Calculated properties

r2SCAN+U predicts that MnFeF₆ (space group P2₁/c, #14) has a formation energy of -2.70 eV/atom. r2SCAN+U predicts that NaCrTi₃O₈ (space group Cm, #8) has a density of 3.99 g/cm³ and an energy above competing phases of 3 meV/atom. r2SCAN+U gives HgMn₃O₆ (space group P2/m, #10) a calculated band gap of 0.00 eV. PBE predicts that LiScSn (space group P6₃/mmc, #194) has a magnetic moment of 0.00 μB/atom. r²SCAN gives Na₃Mn₂NiP₃ (space group P4/nmm, #129) a formation energy of -0.64 eV/atom. r²SCAN predicts that Gd₃AlO₆ (space group Cmc2₁, #36) has a density of 7.24 g/cm³, an energy above competing phases of 12 meV/atom and a cohesive energy of 6.91 eV/atom. r²SCAN predicts that brannerite-type ZnV2O6 (space group C2/m) has a magnetic moment of 0.00 μB/atom. DFT (HSE06) gives cubic perovskite AgNiF₃ (start: HSE06) a band gap of the HSE06 run from which G0W0 starts of 3.61 eV. HSE06 predicts that CsCuThSe₃ (space group Cmcm, #63) has a calculated band gap of 2.54 eV. PBE gives TmCoIrB2 (space group Fdd2) a volume of 13.1 Å³/atom. r²SCAN predicts that Ba2CrRuO6 (space group P-3m1) has a formation energy of -2.37 eV/atom. r2SCAN+U gives Ni₂O₃ (space group C2/m, #12) a largest atomic moment of 1.52 μB, a magnetisation of 0.49 T, a size of the spin polarisation at Fermi level of 99 % and a lead of parallel spins over the best other order of 8.7 meV per magnetic atom. PBE gives CeBe₂C₂ (space group Fddd, #70) a bulk modulus of 161 GPa. r2SCAN+rVV10 gives Fe2SbSe4Cl (space group C2/c) a formation energy of -0.43 eV/atom. r2SCAN linear response, Monte Carlo gives BaFe₂Se₄ (space group I4/m, #87) (transition: Néel) a Néel temperature by linear response of 398 K. HSE06 gives CsIrSe₂ (space group R3̄m, #166) a calculated least direct gap of 2.12 eV.